AlB2-type NbB2, +1% uniaxial strain along [0001] by r2SCAN => ρ(300 K) 10.2 micro-ohm cm; vs experiment: unstrained NbB2 (hexagonal, P6/mmm): resistivity = 32 μΩ cm
Ta2NbC3 (space group I4/mmm) by PBEsol => ρ(300 K) 17.1 micro-ohm cm
TiMoSiC (space group P63mc), on the lattice of TiMoAlC by PBEsol => ρ(300 K) 35.4 micro-ohm cm
anti-CdI2-type Ta2C, -3.6% biaxial strain in the (0001) plane, other dimensions held by r2SCAN => ρ(300 K) 12.2 micro-ohm cm; vs experiment: unstrained Ta2C (P-3m1): resistivity = 49 μΩ cm (293 K)
C15 ZrMo2 (space group Fd-3m), -1.2% biaxial strain in the (001) plane by PBEsol => ρ(300 K) 12.7 micro-ohm cm
AlB2-type ZrB2 by r2SCAN => ρ(300 K) 5.1 micro-ohm cm; vs experiment: resistivity = 9.2 μΩ cm (AlB2 type, 293 K)
Na (space group Im-3m), at 4 GPa by PBEsol => ρ(300 K) 1.4 micro-ohm cm; vs experiment: Na (Im-3m) at ambient pressure: resistivity = 4.2 μΩ cm (273 K, printed as conductivity)
ZrTi2C3 (space group I4/mmm) by PBEsol => ρ(300 K) 21.4 micro-ohm cm